Simulation summary

Sc2Se2S (R3m, rhombohedral) / r2SCAN+rVV10 / heat of formation: -2.00 eV atom⁻¹
InVO4 (Cmcm) / PBEsol / computed minimum direct band gap: 3.132 eV
WTa2Si3C6 (P3m1, trigonal) / r2SCAN / heat of formation: -0.05 eV atom⁻¹
Co2Ti2SiGe (P2_1/m, monoclinic), P = 8 GPa / HSE06 / mean density of states in a window of roughly ±0.4 eV centred on EF: 0.461 states/eV per atom
GaAl4P3As2 (Cm, monoclinic) / PET-MAD-S 1.6 (machine-learned potential) (remark: without LO-TO splitting) / highest Γ-point phonon frequency: 435 1/cm
TeSe (P6_3/mmc, hexagonal) / PBEsol / heat of formation: 0.13 eV atom⁻¹
Mo2VS4 (C2/m, monoclinic), -1.2% [001] uniaxial strain / r2SCAN / magnetic moment: 0.38 μ_B/atom
SnInMgAs (P4mm, tetragonal) / PBEsol (remark: doubtful) / average Fermi velocity: 7.235 10⁵ m/s
RbKBa2Sb2 (P-6m2) / r2SCAN / V/N: 39.9 Å³/atom
AlGaIn2N4 (Imm2, orthorhombic), -1% (001) biaxial strain / PBEsol+D3 / computed band gap Eg: 0.47 eV
Hg3Zn3Se4Te2 (P3m1) / PBEsol / heat of formation: -0.35 eV atom⁻¹
TiCa4Ba2O8 (I4/mmm, tetragonal), using the Ba2Sr4TiO8 cell parameters / r2SCAN / strong-absorption edge at α = 10 × 10⁴ cm⁻¹: 3.736 eV / R(589 nm): 11.80 % / n at 589 nm: 2.046 / k at 589 nm: 0.000 / n at 193 nm: 2.079 / k at 193 nm: 0.901
PbMg2Cl6 (P-31m) / r2SCAN (remark: doubtful) / hole conductivity effective mass (directional harmonic mean): 1.204 m0
NbSi4C5 (R3m, rhombohedral) / MACE-MPA-0 (machine-learned potential) / compression modulus: 195 GPa
ScBaO6I (P312, trigonal) / PBEsol (remark: doubtful) / hole conductivity effective mass (directional harmonic mean): 1.527 m0
Co2RhMgC (P4/mmm, tetragonal) / r2SCAN (remark: doubtful) / heat of formation: -0.11 eV atom⁻¹
Sn4Ge3Si3 (Imm2, orthorhombic), -4.5% (001) biaxial strain / GFN1-xTB (tight binding) / strain energy Es: 26.96 meV atom⁻¹ / half-trace of the in-plane stress tensor (compression negative): -3.320 GPa
AgCr2N (Pmmn, orthorhombic) / r2SCAN (remark: not the ground state) / mean density of states in a window of roughly ±0.2 eV centred on EF: 0.586 states/eV per atom / spin polarization ratio near the Fermi energy: 8.05 % / largest atomic spin magnetic moment: 3.161 Bohr magnetons
AlFeSrSe4 (P4/nbm, tetragonal), P = 2 GPa / PBEsol+SOC / magnetic moment: 0.66 μ_B/atom
GaVF3 (Pm-3m, cubic), -2% (001) biaxial strain / HSE06 / V/N: 13.8 Å³/atom
AuMgP (P6_3/mmc, hexagonal) / revTPSS / mean density of states in a window of roughly ±0.2 eV centred on EF: 0.200 states/eV per atom
Cu3RuMg4 (P4/mmm, tetragonal) / r2SCAN / density ρ: 5.345 g/cm3 / mean NN distance: 2.689 Å / cell parameter a: 3.135 Å / c-axis lattice parameter: 12.29 Å / average distance from the Cu site to its first coordination shell: 2.842 Å
Ir5Fe3 (P2/m, monoclinic) / MACE-MPA-0 (machine-learned potential) / compression modulus: 248 GPa
ZnHgSeTe (Pmn2_1, orthorhombic) / PET-OMAD-S (machine-learned potential) / compression modulus: 48 GPa
Cr4N (Pm-3m, cubic) / PBEsol / V/N: 10.4 Å³/atom
Fe5Ni6Si (C2/m) / r2SCAN+rVV10 / mean density of states in a window of roughly ±0.4 eV centred on EF: 0.591 states/eV per atom / spin polarization ratio near the Fermi energy: -48.29 % / largest atomic spin magnetic moment: 2.999 Bohr magnetons
SiSSe (P222_1, orthorhombic) / r2SCAN+D3(BJ) / computed band gap Eg: 1.71 eV
C2H8Cl2N4Te2Zn (P-1, triclinic) / r2SCAN+D3(BJ) / V/N: 15.7 Å³/atom
In2Al5As4Sb3 (R3m), +1.5% uniaxial strain along [0001] / HSE06 / computed band gap Eg: 0.24 eV
Rh4CoBaP2 (Immm, orthorhombic) / HSE06 / computed band gap Eg: 0.00 eV
Ti4PbC2Se (P-6m2) / PET-OMat-S (machine-learned potential) / compression modulus: 133 GPa
C8H18N2Te4 (C2/m, monoclinic), P = 2 GPa / HSE06+D3(BJ) / V/N: 10.8 Å³/atom